First-principles data

Crystal & Case & Theory & Remark & Result \\
\hline
the aqueous equilibrium [Ni(C3H2O4)(H2O)4] ⇌ [Ni(C3H2O4)(OH)(H2O)3]⁻ + H⁺ & ligand, in any protonation state: malonate & LC-ωPBE-D3(BJ)/SMD//B3LYP-D4 with no outer waters and a literature proton hydration energy & the same calculation in ωB97M-V/SMD missed its lab check; the method's mean absolute error on like measurements is 4.1 log units & pKa (25 °C) 15.7 \\
solution-phase equilibrium [Si(H$_{2}$SiO$_{4}$)(OH)$_{3}$]⁻ ⇄ [SiO(H$_{2}$SiO$_{4}$)(OH)$_{2}$]²⁻ + H⁺ (solvent: water) & ligand, in any protonation state: silicate & r2SCAN-D4/SMD//B3LYP-D4 with 12 explicit outer waters & the same calculation in ωB97M-V/SMD missed its lab check; the method's mean absolute error on like measurements is 2.6 log units & pKa (25 °C) 11.3 \\
the aqueous equilibrium [W(OH)3(H2O)3]⁺ ⇌ [W(OH)4(H2O)2] + H⁺ & - & r2SCAN-D4/SMD//B3LYP-D4 with no outer waters and a literature proton hydration energy & the same calculation in ωB97M-V/SMD missed its lab check; the method's mean absolute error on like measurements is 4.0 log units & pKa (25 °C) 2.9 \\
loss of H⁺ from [Zn(C$_{6}$H$_{5}$N$_{3}$)(H$_{2}$O)$_{5}$]²⁺ to form [Zn(C$_{6}$H$_{4}$N$_{3}$)(H$_{2}$O)$_{5}$]⁺ in aqueous solution & ligand, in any protonation state: benzotriazole & ωB97M-V/SMD//B3LYP-D4 with no outer waters and a literature proton hydration energy & this method missed its lab check; the method's mean absolute error on like measurements is 4.1 log units & pKa (25 °C) 4.1; Δ$_{r}$G⦵(25 °C) 23.3 kJ/mol \\